With HSE06@PBE, we obtain for delta-HAlO2 (Pnnm, No. 58) a calculated band gap of 7.92 eV.

With PBE0, we obtain for ScKBr4 (Cmmm, No. 65) (+3% shear strain between [001] and [100]) a calculated band gap of 4.52 eV.